DFT results

Ni5Be4Si2 [Immm], (123) surface, no spin by r²SCAN => surface energy 2.01 J/m²